DFT results

PBEsol+SOC gives BaIrPb [P4/nmm] (at 4 GPa) a D(E) averaged from about 0.2 eV below to about 0.2 eV above EF of 0.717 states/eV per atom.
vdW-DF-C09 gives PtNiSi₂ [Pmc2₁] a D(E) averaged from about 0.2 eV below to about 0.2 eV above EF of 0.237 states/eV per atom.
LDA gives CdGeTe2 [P4/mmm] a D(E) averaged from about 0.2 eV below to about 0.2 eV above EF of 0.352 states/eV per atom and an average band velocity magnitude at EF of 3.825 10⁵ m/s.
LDA+SOC predicts that MgFe₂MnN [P4/mmm] has a D(E) averaged from about 0.2 eV below to about 0.2 eV above EF of 0.970 states/eV per atom, a maximum local spin moment of 1.392 μB and a maximum absolute m_orb over all atomic sites of 0.037 μB.